Calculated properties

Ge3Sn (P3m1) was studied in r²SCAN, where its DOS within ~0.4 eV of E$_{F}$ equals 0.074 states/eV per atom. A (110) slab of β-CoGa (thickness t = 6.1 Å) was studied in GGA-PBE, where its work function φ equals 4.8 eV. A (11$\bar{2}$0) slab of In$_{2}$AlAs$_{2}$Sb (P3m1, trigonal) (thickness t = 4.3 Å) was studied in r²SCAN, where its ⟨d$_{NN}$⟩ equals 2.545 Å, its film thickness t from the outermost nuclear positions equals 3.179 Å and its shortest interatomic distance equals 2.393 Å. Sr$_{2}$Pd$_{3}$AuGe$_{4}$ (C222, orthorhombic) was studied in PET-MAD-S 1.6 (machine-learned potential), where its incompressibility equals 78 GPa. Al3B3N3SbP2 (P-62m) was studied in vdW-DF-cx (remark: doubtful: it includes the strain energy of another functional's geometry), where its ΔE$_{mix}$ vs. P$\bar{6}$m2 AlBNP and P$\bar{6}$m2 AlBNSb equals -53.53 meV/atom. Within GGA-PBE, Cs4PdPtC4 (P-3m1) is found to have a unit cell dimension a of 5.750 Å and a unit-cell parameter c of 10.56 Å. Within DFT-LDA, a (100) slab of ordered Zr$_{0.5}$Ti$_{0.5}$Si (Pmn2$_{1}$, orthorhombic) (thickness t = 3.7 Å) is found to have a work function φ of 4.2 eV. A substitutional B dopant in a sheet of carbon (dopant: B, 12.5%) was studied in PW91, where its work function φ equals 5.6 eV.